- monoclinic zirconium(IV) oxide in P21/c, No. 14, substitutional ruthenium impurity at the zirconium site (Ru_Zr), charge +1, spin 3/2, about C1 symmetry, nucleus: Zr with 7 O at 2.05 to 2.33 Å, 3.37 Å from the atom with the most spin: DD-PBE0 on HSE06 geometries (remark: not checked against measurements) quadrupolar coupling constant of ⁹¹Zr -29.8 MHz
- second intermediate in the aqueous cleavage of the Ti-O bond of Ti(OH)3-OSi(OH)3 (a cluster model of a silicate of Ti) by HF, 3 further explicit waters, etchant at 1 mol/L, a path on which the metal first binds the new group; at this point: with the bond whole and a new group other than water on the metal: ωB97M-V/SMD//B3LYP-D4 Ti-O Wiberg bond order (bond to the leaving group) 0.11